First-principles data

Task: estimate the r2SCAN result for (0001) cleavage of hexagonal osmium (Os) (space group P6_3/mmc) (remark: this method missed its lab check; leaves out plastic flow and lattice trapping).
Answer: K_Ic (Griffith) 2.23 MPa m^0.5